Calculated properties

An O atom (bonded to 1 Ga and 3 Zn; 3.28 Å from the defect) at interstitial H (charge +1; as a hydroxyl; nearest metals Ga at 2.3 Å, Zn at 2.4 Å, Ga at 2.4 Å, Ga at 2.6 Å and Zn at 2.7 Å) in a-Ga-Zn-O (cation ratio Ga:Zn = 1:2) was studied in r2SCAN (remark: not checked against measurements; a learned potential made the glass; without the cell's charged background, about 0.2 eV higher per unit of positive charge; with the core hole its sign may differ), where its initial-state O 1s core-level shift (CLS) from the mean O binding energy in the defect-free film equals 0.37 eV and its initial-state oxygen 1s core-electron binding energy minus that of the same atom without the defect equals 0.39 eV.

Within r2SCAN, an O atom (bonded to 3 In; 2.58 Å from the defect) at an O vacancy with one H 3.1 Å away (charge -1; as H on metal; the missing O was bonded to 3 In; the metals nearest to the vacant site are In at 1.5 Å, In at 2.1 Å, In at 2.4 Å, Zn at 2.4 Å and In at 3.6 Å) in a-In-Zn-O (cation ratio In:Zn = 2:1) (remark: not checked against measurements; a learned potential made the glass; it may ionize in a larger cell; metals trap two of the electrons, and in HSE06 such forms are almost never as stable as charge +1; includes a lasting rearrangement of the glass; without the cell's charged background, about 0.2 eV higher per unit of positive charge; with the core hole its sign may differ) is found to have an initial-state O 1s core-level shift (CLS) from the mean O binding energy in the defect-free film of 0.03 eV and an initial-state oxygen 1s core-electron binding energy minus that of the same atom without the defect of 0.36 eV.

An O atom (bonded to 1 In and 2 Ga; 2.31 Å from the defect) at an O vacancy holding two H (charge 0; as two H on metals; the missing O was bonded to 1 In and 2 Ga; nearest metals Ga at 1.6 Å, Ga at 2.1 Å, In at 2.4 Å, Ga at 3.2 Å and Ga at 3.6 Å) in amorphous In-Ga oxide (In:Ga = 1:5) was studied in r2SCAN (remark: not checked against measurements; a learned potential made the glass; with the core hole its sign may differ), where its initial-state O 1s core-level shift (CLS) from the mean O binding energy in the defect-free film equals -0.31 eV and its initial-state oxygen 1s core-electron binding energy minus that of the same atom without the defect equals 0.08 eV.

An O atom (bonded to 1 In, 2 Ga and 1 Zn; 2.89 Å from the defect) at an O vacancy (charge 0; the missing O was bonded to 2 Ga; nearest metals Ga at 1.7 Å, Ga at 1.7 Å, Zn at 2.7 Å, Ga at 2.9 Å and Zn at 3.1 Å) in amorphous phase of In-Ga-Zn-O with 1:4:1 cation stoichiometry was studied in r2SCAN (remark: not checked against measurements; a learned potential made the glass; with the core hole its sign may differ), where its initial-state O 1s core-level shift (CLS) from the mean O binding energy in the defect-free film equals -0.02 eV and its initial-state oxygen 1s core-electron binding energy minus that of the same atom without the defect equals -0.05 eV.

Within r2SCAN, an O atom (bonded to 2 In and 2 Zn; 3.38 Å from the defect) at interstitial H (charge -1; as a hydroxyl; nearest metals Zn at 2.5 Å, Zn at 2.7 Å, In at 2.8 Å, In at 2.8 Å and In at 2.9 Å) in a-In-Zn-O (cation ratio In:Zn = 5:1) (remark: not checked against measurements; a learned potential made the glass; it may ionize in a larger cell; metals trap two of the electrons, and in HSE06 such forms are almost never as stable as charge +1; without the cell's charged background, about 0.2 eV higher per unit of positive charge; with the core hole its sign may differ) is found to have an initial-state O 1s core-level shift (CLS) from the mean O binding energy in the defect-free film of 0.79 eV and an initial-state oxygen 1s core-electron binding energy minus that of the same atom without the defect of 0.20 eV.

Within r2SCAN, an O atom (bonded to 2 In and 1 Ga; 3.92 Å from the defect) at interstitial H (charge -1; as H on metal; nearest metals In at 1.9 Å, In at 2.0 Å, Ga at 2.7 Å, In at 3.1 Å and Zn at 3.2 Å) in amorphous In-Ga-Zn oxide (In:Ga:Zn = 2:3:1) (remark: not checked against measurements; a learned potential made the glass; usually not the lowest form at this charge; includes a lasting rearrangement of the glass; without the cell's charged background, about 0.2 eV higher per unit of positive charge; with the core hole its sign may differ) is found to have an initial-state O 1s core-level shift (CLS) from the mean O binding energy in the defect-free film of -0.31 eV and an initial-state oxygen 1s core-electron binding energy minus that of the same atom without the defect of 0.06 eV.

An O atom (bonded to 3 Ga; 2.66 Å from the defect) at an O vacancy holding two H (charge +2; as one H on metal and a hydroxyl; the missing O was bonded to 3 Ga; nearest metals Ga at 1.8 Å, Ga at 1.9 Å, Ga at 2.3 Å, Ga at 3.0 Å and Ga at 3.7 Å) in amorphous Ga2O3 was studied in r2SCAN (remark: not checked against measurements; a learned potential made the glass; without the cell's charged background, about 0.2 eV higher per unit of positive charge; with the core hole its sign may differ), where its initial-state O 1s core-level shift (CLS) from the mean O binding energy in the defect-free film equals 0.52 eV and its initial-state oxygen 1s core-electron binding energy minus that of the same atom without the defect equals 0.47 eV.

Within r2SCAN, an O atom (bonded to 2 In and 1 Ga; 2.98 Å from the defect) at an O vacancy (charge +2; the missing O was bonded to 1 In and 2 Ga; nearest metals Ga at 1.7 Å, Ga at 2.0 Å, In at 2.5 Å, Ga at 3.0 Å and Ga at 3.0 Å) in a-In-Ga-O (cation ratio In:Ga = 1:2) (remark: not checked against measurements; a learned potential made the glass; without the cell's charged background, about 0.2 eV higher per unit of positive charge; with the core hole its sign may differ) is found to have an initial-state O 1s core-level shift (CLS) from the mean O binding energy in the defect-free film of 0.11 eV and an initial-state oxygen 1s core-electron binding energy minus that of the same atom without the defect of -0.16 eV.

Within r2SCAN, an O atom (bonded to 2 Ga and 1 Zn; 2.80 Å from the defect) at an O vacancy holding one H (charge -1; as H on metal; the missing O was bonded to 1 Ga and 3 Zn; nearest metals Zn at 1.7 Å, Ga at 1.8 Å, Zn at 2.1 Å, Zn at 2.1 Å and Ga at 3.4 Å) in amorphous phase of In-Ga-Zn-O with 1:3:6 cation stoichiometry (remark: not checked against measurements; a learned potential made the glass; it may ionize in a larger cell; metals trap two of the electrons, and in HSE06 such forms are almost never as stable as charge +1; without the cell's charged background, about 0.2 eV higher per unit of positive charge; with the core hole its sign may differ) is found to have an initial-state O 1s core-level shift (CLS) from the mean O binding energy in the defect-free film of 0.30 eV and an initial-state oxygen 1s core-electron binding energy minus that of the same atom without the defect of 0.06 eV.

Within r2SCAN, an O atom (bonded to 3 Ga; 2.05 Å from the defect) at interstitial H (charge +1; as a hydroxyl; nearest metals Ga at 2.3 Å, Ga at 2.4 Å, Ga at 2.7 Å, Ga at 2.9 Å and Ga at 3.1 Å) in a-Ga-Zn-O (cation ratio Ga:Zn = 5:1) (remark: not checked against measurements; a learned potential made the glass; without the cell's charged background, about 0.2 eV higher per unit of positive charge; with the core hole its sign may differ) is found to have an initial-state O 1s core-level shift (CLS) from the mean O binding energy in the defect-free film of 0.25 eV and an initial-state oxygen 1s core-electron binding energy minus that of the same atom without the defect of 0.18 eV.

Within r2SCAN, an O atom (bonded to 2 In and 2 Zn; 3.43 Å from the defect) at an O vacancy holding one H (charge +1; as H on metal; the missing O was bonded to 4 Zn; nearest metals Zn at 1.9 Å, Zn at 2.0 Å, Zn at 2.1 Å, Zn at 2.1 Å and Zn at 3.5 Å) in a-In-Zn-O (cation ratio In:Zn = 1:5) (remark: not checked against measurements; a learned potential made the glass; without the cell's charged background, about 0.2 eV higher per unit of positive charge; with the core hole its sign may differ) is found to have an initial-state O 1s core-level shift (CLS) from the mean O binding energy in the defect-free film of 0.42 eV and an initial-state oxygen 1s core-electron binding energy minus that of the same atom without the defect of 0.25 eV.

Within r2SCAN, an O atom (bonded to 2 In and 2 Zn; 2.52 Å from the defect) at an O vacancy holding one H (charge +1; as H on metal; the missing O was bonded to 4 In; nearest metals In at 2.1 Å, In at 2.2 Å, In at 2.4 Å, In at 2.7 Å and Zn at 3.0 Å) in amorphous In-Ga-Zn oxide (In:Ga:Zn = 2:1:3) (remark: not checked against measurements; a learned potential made the glass; without the cell's charged background, about 0.2 eV higher per unit of positive charge; with the core hole its sign may differ) is found to have an initial-state O 1s core-level shift (CLS) from the mean O binding energy in the defect-free film of 0.22 eV and an initial-state oxygen 1s core-electron binding energy minus that of the same atom without the defect of 0.41 eV.